Computed values

Within DD-PBE0 on HSE06 geometries, a defect pair of N-site C and an O vacancy (C_{N}–V_{O}) in orthorhombic Si2N2O (disilicon dinitride oxide) (Cmc21) (charge 0, spin 1/2, about C1 symmetry, nucleus: Si with 2 N at 1.76 to 1.77 Å and 1 C at 1.84 Å, 1.84 Å from the atom with the most spin) is found to have an atomic spin population (Voronoi partitioning) of 0.010 electrons.